DFT results

A vacant arsenic site (Va_As) in aluminum arsenide (AlAs) (charge -1, atom: Al with 3 As at 2.48 to 2.68 Å and 1 Al at 2.86 Å, 2.1 Å from the defect) was studied in HSE06 ΔSCF on r2SCAN geometries (remark: such values missed their lab check, which had only other elements), where its Al 2p BE shift vs. pristine crystal equals -0.46 eV.
the aqueous reaction SiF2(CH2SiH3)2 + H2O → SiH3(CH3) + SiF2(OH)(CH2SiH3) (undissociated molecules at 1 mol/L in pure water, no explicit solvent) was studied in DLPNO-CCSD(T)/CBS//B3LYP-D4 plus ωB97M-V/SMD solvation (remark: checked against only a few measurements), where its G(products) − G(reactants) at 25 °C equals -93.6 kJ mol⁻¹.
Within B2GP-PLYP-D3(BJ)//ωB97X-D3(BJ), the gas-phase dissociation Ti(NH2)4 → Ti(NH2)3 + NH2 (remark: not checked against measurements) is found to have a bond dissociation energy (BDE) at 0 K of 3.73 eV.
A Ga atom (bonded to 5 O at 1.85 to 2.03 Å) in amorphous In-Ga oxide (In:Ga = 1:5) (defect-free, quenched sample 1) was studied in r2SCAN meta-GGA (remark: such values missed their lab check; a learned potential made the glass), where its gallium-71 quadrupolar coupling C_Q equals -17.8 MHz and its asymmetry ηQ of the quadrupole coupling tensor equals 0.79.